DFT results

When the reaction Si(OH)₃-SiH(SiH₃)₂ + H2O (Si-Si cleavage, aqueous, Si cluster model) (3 additional explicit water molecules, pure water, associative mechanism) is calculated with ωB97M-V/SMD//B3LYP-D4 (remark: this method missed its lab check; the change with temperature is unreliable), the largest free energy barrier at 80 °C measured from the reactants or any preceding minimum is 96.0 kJ/mol, the log10 k (Eyring, per bond, k in s⁻¹, 80 °C, pure water) is -1.3, the largest free energy barrier at 160 °C measured from the reactants or any preceding minimum is 111.4 kJ/mol and the log10 k (Eyring, per bond, k in s⁻¹, 160 °C, pure water) is -0.5.
When the oxidation of the Ge–Si bond in SiGe (modeled by the cluster GeH(SiH₃)₂-SiH₃) by H₂O₂ combined with HF in aqueous solution (3 more explicit waters, c(etchant) = 1 mol/L, etchant preassembled, oxidation in multiple steps) is calculated with ωB97M-V/SMD//B3LYP-D4 (remark: this method missed its lab check; the change with temperature is unreliable; ωB97M-V's barriers for Ge and SiGe are far above those from measured etch rates), the largest free energy barrier at 80 °C measured from the reactants or any preceding minimum is 136.5 kJ/mol and the log10 of the pseudo-first-order Eyring rate constant per bond in s⁻¹ at 80 °C and 1 mol/L preassociated etchant is -7.3.
When H₃O⁺-mediated Si–O bond hydrolysis in SiF₃–OSi(OH)₃ (SiO₂ cluster model) in aqueous solution (explicit solvation by 4 further H2O, 1 mol dm⁻³ etchant, by an associative mechanism) is calculated with ωB97M-V/SMD//B3LYP-D4 (remark: this method missed its lab check; the change with temperature is unreliable; probably too high, as the hydronium must stay beside the bond), the largest free energy barrier at 80 °C measured from the reactants or any preceding minimum is 63.5 kJ/mol, the common logarithm of the transition-state theory (TST) rate per bond per second in 1 molar etchant at 80 °C is 3.5, the largest free energy barrier at 160 °C measured from the reactants or any preceding minimum is 81.9 kJ/mol and the common logarithm of the transition-state theory (TST) rate per bond per second in 1 molar etchant at 160 °C is 3.1.
We ran ωB97M-V/SMD//B3LYP-D4 on the aqueous cleavage of the Hf-O bond of Hf(OH)3-OY(OH)2(H2O) (a cluster model of doped or mixed HfO2) by F⁻ (3 further explicit waters, etchant at 1 mol/L, a path on which the metal first binds the new group) (remark: this method missed its lab check; the change with temperature is unreliable; the metal has fewer neighbors than in many solids, so may react far more easily than its film; the metal may hold too few waters; ωB97M-V's barriers on metals are below measured ones; forms with a further bridge, which can be much lower, were left out) and found that its largest free energy barrier at 80 °C measured from the reactants or any preceding minimum is 51.9 kJ/mol and its common logarithm of the transition-state theory (TST) rate per bond per second in 1 molar etchant at 80 °C is 5.2.
We ran ωB97M-V/SMD//B3LYP-D4 on wet-chemical scission of the zirconium silicate model compound SiF₃–OZr(OH)₃ at its Si–O linkage by F⁻ in aqueous medium (explicit solvation by 3 further H2O, 1 mol dm⁻³ etchant, by an associative mechanism) (remark: this method missed its lab check; the change with temperature is unreliable; the metal has fewer neighbors than in many solids, so may react far more easily than its film; the metal may hold too few waters; forms with a further bridge, which can be much lower, were left out) and found that its largest free energy barrier at 80 °C measured from the reactants or any preceding minimum is 38.8 kJ/mol and its common logarithm of the transition-state theory (TST) rate per bond per second in 1 molar etchant at 80 °C is 7.1.
When Zr–O bond cleavage by HF in the zirconium silicate cluster model ZrF₃-OSi(OH)₃ in aqueous solution (explicit solvation by 3 further H2O, 1 mol dm⁻³ etchant, mechanism in which the metal first coordinates the new ligand) is calculated with ωB97M-V/SMD//B3LYP-D4 (remark: this method missed its lab check; the change with temperature is unreliable; the metal has fewer neighbors than in many solids, so may react far more easily than its film; the metal may hold too few waters; ωB97M-V's barriers on metals are below measured ones; forms with a further bridge, which can be much lower, were left out), the largest free energy barrier at 80 °C measured from the reactants or any preceding minimum is 31.0 kJ/mol and the common logarithm of the transition-state theory (TST) rate per bond per second in 1 molar etchant at 80 °C is 8.3.
We ran ωB97M-V/SMD//B3LYP-D4 on the cleavage of the Al–As bond by HCl in water for the Al(OH)₂(H₂O)-AsH₂ cluster model of AlAs (direct mechanism with no adduct intermediate, 3 additional explicit waters, preformed etchant complex at 1 mol/L) (remark: this method missed its lab check; the change with temperature is unreliable; the metal has fewer neighbors than in many solids, so may react far more easily than its film; the metal may hold too few waters; ωB97M-V's barriers on metals are below measured ones) and found that its effective activation Gibbs energy at 80 °C (maximum rise above the lowest preceding minimum, reactants and off-path minima included) is 51.7 kJ/mol and its log10 of the pseudo-first-order Eyring rate constant per bond in s⁻¹ at 80 °C and 1 mol/L preassociated etchant is 5.2.
We ran ωB97M-V/SMD//B3LYP-D4 on the aqueous reaction Si(OH)₃-CH₃ + H2O (Si–C cleavage, low-k organosilicate cluster model) (+4 explicit H2O, pure H2O, direct, no adduct) (remark: this method missed its lab check; the change with temperature is unreliable) and found that its largest free energy barrier at 80 °C measured from the reactants or any preceding minimum is 218.4 kJ/mol, its log10 k (Eyring, per bond, k in s⁻¹, 80 °C, pure water) is -19.4, its largest free energy barrier at 160 °C measured from the reactants or any preceding minimum is 234.8 kJ/mol and its log10 k (Eyring, per bond, k in s⁻¹, 160 °C, pure water) is -15.4.